DFT results

PBEsol gives a sheet of Zr2Pt2Te3Se5 (remark: doubtful: it includes the strain energy of another functional's geometry) a formation energy of -0.65 eV/atom.